crystal & space group & theory & calculated E$_{gap}$ [eV] \\
\hline
Hg$_{2}$BeSeTe$_{2}$ & P3m1 & HSE06 & 0.5 \\